formula	symmetry	system	theory	result	experiment
AgF3	P6_122, No. 178	-	r2SCAN	calculated density 4.85 g/cm3; energy relative to competing phases -32 meV atom⁻¹; crystal binding energy relative to isolated atoms 2.53 eV per atom	-
Co2Y2I	P6_3/mmc, No. 194	-	r2SCAN	calculated density 5.99 g/cm3; energy relative to competing phases -25 meV atom⁻¹; crystal binding energy relative to isolated atoms 4.38 eV per atom; N(EF) 0.38 per eV per atom	-
In6Pt2Pd3	P4/mmm, No. 123	-	PBE	calculated density 10.92 g/cm3; energy relative to competing phases 51 meV atom⁻¹; crystal binding energy relative to isolated atoms 3.73 eV per atom; N(EF) 0.36 per eV per atom	-
spinel Al2ZnS4	-	-	PBE	calculated density 3.20 g/cm3; energy relative to competing phases -27 meV atom⁻¹; crystal binding energy relative to isolated atoms 3.92 eV per atom	density 3.306 g/cm³ (spinel, calculated from lattice parameter)
NaCuPdBr6	R3	-	r²SCAN+rVV10	calculated density 4.93 g/cm3; crystal binding energy relative to isolated atoms 2.68 eV per atom	-
Fe2LaAsF4	C2, No. 5	-	r²SCAN+U	calculated density 4.35 g/cm3; energy relative to competing phases 205 meV atom⁻¹	-
SbCl5·H2O	P1, No. 1	-	r²SCAN+D4	calculated density 2.45 g/cm3	-
CdI2-type MnI2	-	-	HSE06+D3	calculated density 5.37 g/cm3	density 5.01 g/cm³
Ag2Gd	Imma, No. 74	-	r2SCAN	calculated density 9.28 g/cm3; energy relative to competing phases 6 meV atom⁻¹; crystal binding energy relative to isolated atoms 3.50 eV per atom; N(EF) 0.58 per eV per atom	-
IrO2	P42/mnm	-	PBE	calculated density 11.42 g/cm3; energy relative to competing phases -362 meV atom⁻¹; crystal binding energy relative to isolated atoms 5.32 eV per atom; N(EF) 0.50 per eV per atom	density 11.66 g/cm³ (tetragonal), cohesive energy 4.6736 eV per atom (tetragonal, 0 K)
SnInKS4	P2_1/m, No. 11	-	PBE	calculated density 3.43 g/cm3; energy relative to competing phases -24 meV atom⁻¹; crystal binding energy relative to isolated atoms 3.39 eV per atom	SnInKS4 (hexagonal): density 3.249 g/cm³ (X-ray density)
Ba2LaCuZrO7	I4mm	-	r2SCAN	calculated density 6.48 g/cm3; energy relative to competing phases 42 meV atom⁻¹; crystal binding energy relative to isolated atoms 6.00 eV per atom	-
TiCu4S4	I-42m, No. 121	no spin	r2SCAN	calculated density 4.62 g/cm3; crystal binding energy relative to isolated atoms 4.29 eV per atom	-
TlI	Cmcm, No. 63	-	r2SCAN	calculated density 6.84 g/cm3; energy relative to competing phases -320 meV atom⁻¹; crystal binding energy relative to isolated atoms 2.42 eV per atom	density 7.09 g/cm³ (yellow), cohesive energy 425 kJ/mol (heats of formation)
La6AsTe2	P-62m, No. 189	-	PBE	calculated density 6.78 g/cm3; energy relative to competing phases 65 meV atom⁻¹; crystal binding energy relative to isolated atoms 4.68 eV per atom; N(EF) 1.10 per eV per atom	-
MnNiLi2O4	Imma, No. 74	-	r²SCAN+U	calculated density 4.62 g/cm3; energy relative to competing phases 37 meV atom⁻¹	-